Computed values

CaTlInSb2 [R-3m] by r2SCAN+rVV10 -> volume 32.6 Å³ per atom
Cu2NiO3 [C2/m, #12] by r2SCAN+U -> volume 9.7 Å³ per atom
YAl3Se6 [R-3m, #166] by r2SCAN+rVV10 -> volume 23.7 Å³ per atom
FeTa3N6 [P-1, #2] by r²SCAN -> volume 12.4 Å³ per atom